r²SCAN predicts that Ti<sub>2</sub>Fe<sub>7</sub> intermetallic in Fmmm (remark: doubtful) has a density of states N(E) averaged over approximately E<sub>F</sub> ± 0.2 eV of 0.625 states/eV per atom, a spin polarisation near the Fermi level of -33.09 % and a largest on-site spin moment of 2.768 Bohr magnetons.
r²SCAN predicts that Nb2MoO6 in P3 has a ρ<sub>calc</sub> of 6.145 g/cm^3, a mean nearest-neighbour distance of 1.993 angstrom, a cell parameter a of 5.028 angstrom and a length of lattice vector c of 9.324 angstrom.
r²SCAN gives MgTa<sub>2</sub>S<sub>4</sub> (magnesium tantalum sulfide) in Imm2 (under 4 GPa pressure) a volume of 17.6 Å3/atom.
SevenNet-0 (machine-learned potential) gives YSc<sub>2</sub>InN (yttrium scandium indium nitride) in P4/mmm a ΔH<sub>f</sub> of -1.11 eV/atom.
GGA-PBEsol gives Pd<sub>9</sub>AuSn<sub>2</sub> intermetallic in P4/mmm (remark: without LO-TO splitting) a highest phonon wavenumber at q = 0 (without LO–TO splitting) of 209 cm^-1.
HSE12 gives InSnO3 in P-31m (-2.4% biaxial strain in the (0001) plane) a calculated bandgap energy of 2.80 eV.
r²SCAN predicts that V<sub>8</sub>Re intermetallic in I4/mmm has a density of states N(E) averaged over approximately E<sub>F</sub> ± 0.2 eV of 1.311 states/eV per atom, a G<sub>VRH</sub> of 58.50 GPa, a VRH-averaged elastic modulus E of 160.8 GPa, an elastic stiffness c11 of 332.4 GPa, an elastic stiffness c12 of 160.1 GPa and an elastic stiffness c13 of 146.3 GPa.
r²SCAN gives Ru2Ir9Co in P4/mmm (remark: doubtful) a largest on-site spin moment of 1.912 Bohr magnetons.
r²SCAN predicts that Cd<sub>2</sub>NiO<sub>3</sub> (cadmium nickel oxide) in P-3m1 has a density of states N(E) averaged over approximately E<sub>F</sub> ± 0.2 eV of 0.066 states/eV per atom, a spin polarisation near the Fermi level of 85.39 % and a largest on-site spin moment of 1.611 Bohr magnetons.
WC gives PbNbF6 in Fm-3m (remark: doubtful: the average over energy may be far from the value at the Fermi level itself, and can even change the other way) a density of states N(E) averaged over approximately E<sub>F</sub> ± 0.2 eV of 1.859 states/eV per atom.
r²SCAN predicts that CdBiAsO5 in P-1 (-1.5% biaxial strain in the (001) plane) has an electron band mass of 0.96 m_0.
r²SCAN gives MgNi<sub>2</sub>Al intermetallic in P4/mmm a ΔH<sub>f</sub> of -0.41 eV/atom.